{"formula": "TcC₃O₃Cl", "sg": "I4̄3m, no. 217", "xc": "r²SCAN+rVV10", "mean Bader charge (Tc) [e]": 1.20, "mean Bader charge (C) [e]": 0.98, "mean Bader charge (O) [e]": -1.18, "mean Bader charge (Cl) [e]": -0.61}
{"formula": "Ru2AlSn", "sg": "P4/mmm", "xc": "DFT (r2SCAN)", "mean Bader charge (Ru) [e]": -1.30, "mean Bader charge (Al) [e]": 1.94, "mean Bader charge (Sn) [e]": 0.66}